Within LAK on r2SCAN geometries, a Zn atom (bonded to 4 O; 3.52 Å from the defect) at interstitial H (charge -1; as H on metal; nearest metals Zn at 1.6 Å, In at 1.9 Å, Zn at 2.9 Å, In at 3.1 Å and Ga at 3.2 Å) in amorphous InGaZnO4 (cooled at 270 K/ps) (remark: such values missed their lab check; a learned potential made the glass; usually not the lowest form at this charge) is found to have a ⁶⁷Zn quadrupolar coupling constant C_Q of 12.4 MHz.